Calculated properties

[PBEsol] cubic AsB [#216], Ge_i diffusion, path: the lowest for long-range travel, charge 0 (remark: not checked against measurements): ΔP_min, lowest principal value of the transition-state elastic dipole tensor less the orientational average of the ground-state one (P > 0 for expansion) = -10.9 eV, intermediate principal component of the activation elastic dipole, saddle point minus orientation-averaged ground state (positive if it expands the crystal) = -2.8 eV, largest principal value of the saddle-point elastic dipole tensor relative to the orientationally averaged ground-state dipole tensor (positive for lattice expansion) = 6.3 eV
[r2SCAN] p(2×2)-reconstructed clean Si(100) with buckled dimers, one impact of a neutral 5 eV F atom, at normal incidence, lateral offsets 1.79 Å from Si at the top and 0.84 Å from Si 1.4 Å down from the top, surface at 0 K (remark: not checked against measurements; one trajectory, not a mean; too near zero to tell its sign): ΔE_lasting = E(relaxed slab with F) + E(whatever left it, at rest) − E(untouched slab) − E(free F) = -0.59 eV
[CCSD(T)//ωB97X-D3(BJ)] electron-induced ion-pair dissociation of gaseous SnF4(NH3) into NH3⁺ and SnF4⁻ (remark: not checked against measurements): thermochemical reaction threshold ΔE(0 K) = 8.97 eV
[ωB97M-V//ωB97X-D3(BJ)] the gas-phase dissociative ionization e⁻ + YCl3(NMe3) → YCl3⁺ + NMe3 + 2 e⁻ (remark: not checked against measurements): thermochemical reaction threshold ΔE(0 K) = 12.35 eV
[r2SCAN] amorphous Ga-Zn mixed oxide with a molar Ga-to-Zn ratio of 1:5, Zn atom (bonded to 4 O; 3.35 Å from the defect) at interstitial H (charge -1; as H on metal; nearest metals Zn at 1.7 Å, Ga at 1.8 Å, Zn at 2.2 Å, Zn at 3.0 Å and Zn at 3.1 Å) (remark: not checked against measurements; a learned potential made the glass; usually not the lowest form at this charge; without the cell's charged background, about 0.2 eV higher per unit of positive charge; with the core hole its sign may differ): Zn 1s BE shift (initial state only) vs. mean Zn BE of the defect-free film = -0.19 eV, Zn 1s BE shift (initial state only, same atom, defective minus pristine) = -0.06 eV
[HISS] C_O+H near the a-SiO2/a-InGaZnO4 interface (model 2), 3.4 Å from interface 2 on the amorphous InGaZnO4 side (remark: one site in one model; the defect moves or rebonds away from this site; an unsure charge correction; its depth differs with its charge; the passivant doesn't stay bonded at the defect; includes a wider rearrangement of the stack; not checked against measurements): E_bind of H (isolated-atom reference, positive = stable against loss of the atom), same charge +5 with and without the atom = 3.70 eV
[RPBE at r2SCAN's lattice] AsGa, Si_Ga-As_Ga complex, charge +1, Cs symmetry, local vibrational mode: the 3rd highest of 3 (remark: the cell may be too small): ω_harm (64-site cell, 1 k-point) = 369 1/cm
[ωB97X-D3(BJ)] gaseous TaCl4(Me-amd)⁺, doublet, cation of: tetrachloro(N,N'-dimethylacetamidinato)tantalum: length of the shortest bond between central Ta and ligand Cl = 2.247 angstrom, longest centre–ligand distance r_max(Ta–Cl) = 2.304 angstrom, length of the shortest bond between central Ta and ligand N = 2.266 angstrom, longest centre–ligand distance r_max(Ta–N) = 2.271 angstrom, smallest angle between two Ta–Cl bonds at the same Ta atom = 95 degrees, maximum Cl-Ta-Cl angle = 161 degrees
[HSE06 on r2SCAN+rVV10 geometries] P21/c-phase Hf0.5Zr0.5O2 with 3.12% of the cation sites taken by Al and 1.56% of the anion sites taken by H, no applied stress, one SQS realization with cell contents Zr16Hf15AlO63H (remark: not checked against measurements): E − E_Pca2_1 = -64.3 meV per formula unit
[rev-vdW-DF2] adsorbed SiCl2I on Sc–Si-terminated ScSi(010) (lattice constants ordered c < a < b): net adsorbate charge (Bader partitioning of the electron density) = -1.02 e, work function shift on adsorption at 1 adsorbate per 1.16 nm² = 1.02 eV, maximum harmonic vibrational wavenumber of the adsorbate = 440 1/cm
[r2SCAN+rVV10] La-substituted polar orthorhombic HfO2 with La on 6.25% of cation sites, having compensating vacancies on 1.56% and uncompensated vacancies on 3.12% of its O sites, zero stress, single Hf30La2O61 SQS cell, homogeneous polarization switching with polar and spacer layers interchanged (remark: not checked against measurements; an electronic state is unsure): ΔE between final and initial polarization states, E_final − E_initial, with dopants kept on their original sites = 31.2 meV per formula unit, spontaneous polarization P_s (half the switched charge along c) = 51.8 μC/cm²
[HSE06] alpha-Al2O3, Rh_Al, charge -2, spin 1, about C3 symmetry, nucleus: Al with 6 O at 1.81 to 2.08 Å, 2.75 Å from the atom with the most spin, mean of 3 alike (remark: the isotropic part lacks core polarization): ²⁷Al isotropic hyperfine coupling constant = -2.31 MHz, axial part b of the aluminum-27 hyperfine interaction (A∥ = A_iso + 2b) = 0.78 MHz
[HISS] near-interface V_O–H defect in the m-HfO2(001)/a-SiO2 stack, 2.0 Å from interface 1 on the amorphous SiO2 side (remark: one site in one model; the passivant doesn't stay bonded at the defect; includes a wider rearrangement of the stack; not checked against measurements): passivation reaction energy (negative if exothermic) exchanging atoms with H2 molecules (Fermi level at mid-gap of monoclinic HfO2) = -0.52 eV
[DD-PBE0 on HSE06 geometries] HfZrO4 [Pc], La on Zr's site next to W on Hf's site, polar orthorhombic phase, Hf and Zr in alternate (001) planes, charge -2, spin 3/2, about C1 symmetry, nucleus: W with 6 O at 2.05 to 2.21 Å, part of the defect and with the most spin: net unpaired spin inside the atomic Voronoi polyhedron = 2.122 electrons
[HSE06 on r2SCAN geometries] amorphous In-Ga-Zn oxide (In:Ga:Zn = 1:3:6), H on metal at an O vacancy holding two H (charge 0) (remark: such values missed their lab check, which had only other elements; a learned potential made the glass; some sites include a lasting rearrangement of the glass): site-averaged ²H NMR quadrupolar coupling magnitude C_Q (16 sites) = 0.063 MHz, min. absolute ²H QCC (C_Q, 16 sites) = 0.033 MHz, largest ²H NMR quadrupolar coupling magnitude C_Q in a set of 16 sites = 0.088 MHz, standard deviation (1σ) of the magnitude of the ²H quadrupolar coupling constant C_Q over 16 sites = 0.017 MHz, ²H NQCC magnitude abs(C_Q), averaged over the 3 sites where it is bonded to 1 Ga and 1 Zn = 0.072 MHz, ²H NQCC magnitude abs(C_Q), averaged over the 3 sites where it is bonded to 1 In and 1 Zn = 0.045 MHz
[ωB97M-V/SMD//B3LYP-D4] In–N bond cleavage in In(NH2)2(NH3)-NHIn(NH2)2(NH3) (a cluster model of InN) by HCl in aqueous solution, 1 M pre-complexed etchant, +3 explicit H2O, new metal-ligand bond forms first (remark: this method missed its lab check; includes the metal's uptake of water; the metal may hold too few waters; forms with a further bridge, which can be much lower, were left out): Gibbs free energy of the reactant complex relative to the separated reactants at 25 °C = -293.5 kJ mol⁻¹, ΔG of TS1 for In-Cl bond formation at 25 °C with respect to the separate reactants = -274.3 kJ mol⁻¹, Gibbs free energy of the intermediate (bond intact, new non-water ligand on the metal) relative to the separated reactants at 25 °C = -282.6 kJ mol⁻¹, G(TS2) − G(separated reactants) for the In–N bond-breaking step at 25 °C = -228.6 kJ mol⁻¹, G_rel of the product complex (25 °C, reference: infinitely separated reactants) = -255.6 kJ mol⁻¹